Calculations on the (510) surface of CuTi2O5 (space group C2/c) (ending in 3 O (out of Ti2O4) over 2 Cu, O, Ti2O2 (out of Ti2O4) and Ti2O4, from the bulk band edges) with r²SCAN yield an electron affinity of 5.6 eV.
With r²SCAN, we obtain for BaSiP2O8(001) surface (space group No. 12) (terminated by a half layer of Ba over O, from the bulk band edges) an ionization potential of 3.9 eV.
With r²SCAN, we obtain for RuZr3O(001) surface (space group No. 63) (terminated by a half layer of O over Zr) a work function of 3.3 eV.
Calculations on Ag vacancy in AgCd2InS4 (space group I-42m) with DD-RSH-CAM (remark: further charges may be stable) yield a transition level above valence band (+1/-1) of 0.53 eV and a transition level below conduction band (+1/-1) of 1.77 eV.
With r2SCAN+rVV10, we obtain for ZnLiI3 (space group No. 2) a volume of 36 Å³/atom.
With r²SCAN, we obtain for a random alloy of Ge0.75Pt0.25O2 (space group P42/mnm) a volume of 10 Å³/atom.
With r²SCAN, we obtain for Ca3SeS2(10-12) surface (space group No. 164) (terminated by Ca3SeS2 over Ca3SeS2, from the bulk band edges) an electron affinity of 2.3 eV.
Calculations on ordered Mg0.5Cd0.5Te (space group No. 26) with r2SCAN+rVV10 yield a computed band gap of 2.1 eV.
With HSE06, we obtain for Nb-site Ti (Ti_Nb) in Nb2Sr4O9 (space group No. 176) a transition level above valence band (+1/-1) of 1.47 eV and a transition level below conduction band (+1/-1) of 3.95 eV.
With r2SCAN+rVV10 with HSE06 band edges, we obtain for the Ni self-interstitial (Ni_i) in CdI2-type nickel dioxide (in equilibrium with the phases into which the crystal would decompose) a formation energy with Fermi level in mid gap of -0.05 eV.
With r2SCAN+rVV10, we obtain for ordered HgGe0.5Si0.5As2(101) surface (space group No. 82) (terminated by Hg over As) a work function of 3.5 eV.
With r²SCAN, we obtain for Sc6Se2S(010) surface (space group No. 14) (terminated by Sc over Sc and Se) a tensile surface stress averaged over directions of 1.0 N/m.